Computed values

## cubic Ti3Cu2O(110) slab (P4132)
r2SCAN meta-GGA results
E_ads(H) from r2SCAN: -1.108 eV

## monoclinic Hf8C4N3 (C2/m)
r2SCAN meta-GGA results
E_ads(H) from r2SCAN: -0.716 eV

## TiAl3-type TaGa3(112) slab
r2SCAN meta-GGA results
E_ads(H) from r2SCAN: -0.48 eV
r2SCAN Ead(OH): -1.101 eV
ΔE(H*) − ΔE(OH*) computed with r2SCAN: 0.62 eV

## tetragonal CaPtSi3(100) slab (I4mm)
r2SCAN meta-GGA results
E_ads(H) from r2SCAN: -0.40 eV

## orthorhombic ErNiSi2(131) slab (Cmcm)
r2SCAN meta-GGA results
E_ads(H) from r2SCAN: -0.286 eV
r2SCAN Ead(CO): -1.88 eV
ΔE(H*) − ΔE(CO*) computed with r2SCAN: 1.59 eV

## β-Cu2V2O7 (C2/c), (100) surface
r2SCAN meta-GGA results
E_ads(H) from r2SCAN: -1.29 eV

## orthorhombic ThNiSi2(131) slab (Cmcm)
r2SCAN meta-GGA results
E_ads(H) from r2SCAN: -0.208 eV
r2SCAN Ead(CO): -1.74 eV
ΔE(H*) − ΔE(CO*) computed with r2SCAN: 1.53 eV

## hexagonal Hf3Pd3Al2(10-10) slab (P63/mcm)
r2SCAN meta-GGA results
E_ads(H) from r2SCAN: -0.64 eV
E_ads(N) from r2SCAN: -2.21 eV
r2SCAN-calculated ΔΔE_ads(H − N): 1.565 eV

## Ti3Re2Sn (P4/mmm), (001) surface
r2SCAN meta-GGA results
E_ads(H) from r2SCAN: -0.789 eV

## hexagonal InNb6Te8(10-10) slab (P-6)
r2SCAN meta-GGA results
E_ads(H) from r2SCAN: -1.10 eV
r2SCAN Ead(OOH): 1.233 eV

## SmPt2Cu3 (P6/mmm)
r2SCAN meta-GGA results
E_ads(H) from r2SCAN: -0.60 eV

## orthorhombic Zr2PtSi2(121) slab (Immm), slab: large
r2SCAN meta-GGA results
E_ads(H) from r2SCAN: -0.579 eV

## cubic AlTi3N4(100) slab (Pm-3m)
r2SCAN meta-GGA results
E_ads(H) from r2SCAN: -0.79 eV
r2SCAN Ead(OH): -1.911 eV
ΔE(H*) − ΔE(OH*) computed with r2SCAN: 1.12 eV

## cubic TiW3(110) slab (Fm-3m), slab: large
r2SCAN meta-GGA results
E_ads(H) from r2SCAN: -1.05 eV
E_ads(S) from r2SCAN: -3.77 eV
r2SCAN-calculated ΔΔE_ads(H − S): 2.72 eV

## hexagonal Ba2Pd12Ge7(12-31) slab (P-6)
r2SCAN meta-GGA results
E_ads(H) from r2SCAN: -0.56 eV
E_ads(S) from r2SCAN: -1.689 eV
r2SCAN-calculated ΔΔE_ads(H − S): 1.13 eV

## tetragonal Cr4Al(110) slab (I4/mmm), slab: large
r2SCAN meta-GGA results
E_ads(H) from r2SCAN: -0.85 eV
r2SCAN Ead(OH): -1.74 eV
ΔE(H*) − ΔE(OH*) computed with r2SCAN: 0.89 eV

## AgCu2PSe4 (I-42m), (001) surface
r2SCAN meta-GGA results
E_ads(H) from r2SCAN: 0.26 eV
E_ads(Cl) from r2SCAN: 0.02 eV
r2SCAN-calculated ΔΔE_ads(H − Cl): 0.23 eV

## monoclinic Pt2Bi3Sb(100) slab (P21)
r2SCAN meta-GGA results
E_ads(H) from r2SCAN: -0.07 eV
E_ads(S) from r2SCAN: -0.04 eV
r2SCAN-calculated ΔΔE_ads(H − S): -0.03 eV

## orthorhombic Cu3AsSe4(010) slab (Pmn21), slab: large
r2SCAN meta-GGA results
E_ads(H) from r2SCAN: -0.024 eV

## tetragonal Hf2Ni2Pd(201) slab (P4/mbm)
r2SCAN meta-GGA results
E_ads(H) from r2SCAN: -0.83 eV
E_ads(S) from r2SCAN: -2.93 eV
r2SCAN-calculated ΔΔE_ads(H − S): 2.10 eV

## NaTl-type LiCd(111) slab (Fd-3m)
r2SCAN meta-GGA results
E_ads(H) from r2SCAN: 0.16 eV
E_ads(S) from r2SCAN: -1.78 eV
r2SCAN-calculated ΔΔE_ads(H − S): 1.94 eV

## Ta3C2 (P-3m1), (0001) surface, slab: large
r2SCAN meta-GGA results
E_ads(H) from r2SCAN: -1.40 eV

## tetragonal CaMnC(112) slab (P42/nnm), slab: large
r2SCAN meta-GGA results
E_ads(H) from r2SCAN: -0.95 eV
E_ads(N) from r2SCAN: -1.74 eV
r2SCAN-calculated ΔΔE_ads(H − N): 0.79 eV

## Ti3GeC2 MAX phase(10-10) slab
r2SCAN meta-GGA results
E_ads(H) from r2SCAN: -0.03 eV

## hexagonal Nb3Se4(10-10) slab (P63/m)
r2SCAN meta-GGA results
E_ads(H) from r2SCAN: -1.00 eV
E_ads(Cl) from r2SCAN: -3.05 eV
r2SCAN-calculated ΔΔE_ads(H − Cl): 2.05 eV

## cubic CaCu6O8(111) slab (Fm-3m)
r2SCAN meta-GGA results
E_ads(H) from r2SCAN: -1.71 eV

## tetragonal Cu3PSe4(102) slab (I-42m), slab: large
r2SCAN meta-GGA results
E_ads(H) from r2SCAN: -0.424 eV

## tetragonal Zr4RhAg(001) slab (P4/mmm)
r2SCAN meta-GGA results
E_ads(H) from r2SCAN: -0.949 eV

## Pd2Sb3Te (P-3m1), (0001) surface
r2SCAN meta-GGA results
E_ads(H) from r2SCAN: 0.38 eV
E_ads(O) from r2SCAN: 1.25 eV
r2SCAN-calculated ΔΔE_ads(H − O): -0.88 eV

## α-Mg(0001) slab
r2SCAN meta-GGA results
E_ads(H) from r2SCAN: -0.13 eV
E_ads(Cl) from r2SCAN: -1.91 eV
r2SCAN-calculated ΔΔE_ads(H − Cl): 1.78 eV

## rhombohedral Fe8Al(2-1-13) slab (R-3), slab: large
r2SCAN meta-GGA results
E_ads(H) from r2SCAN: -0.84 eV
E_ads(N) from r2SCAN: -1.30 eV
r2SCAN-calculated ΔΔE_ads(H − N): 0.461 eV

## monoclinic BaBi2(10-2) slab (P21/m)
r2SCAN meta-GGA results
E_ads(H) from r2SCAN: 0.25 eV